Crystal	System	Method	Remark	CTL (-1/-2) relative to the m-HfO$_2$ VBM [eV]
V_O near the m-HfO$_2$(001)/a-SiO$_2$ interface	3.5 Å into monoclinic HfO$_2$ from interface 2, site bonded to 3 Hf	r²SCAN	one site in one model; one charge is only metastable; the same calculation in HSE06 missed its lab check	4.62